DFT results

rev-vdW-DF2//r2SCAN+rVV10 predicts that the etch step (*O)2SiF2 + HF(g) + HF(g) → (*O)SiF3 + *OH + HF(g) (HF breaking the Si-O back bond, with a second HF as the proton's relay; once the site has reacted with 1 HF) on α-quartz SiO2(10-10) surface with 7.6 vicinal Si-OH groups per nm² (simulation cell of 1.31 nm²) (remark: not checked against measurements; a better way to the gas may need less) has a desorption energy of the gas-phase product of 0.25 eV.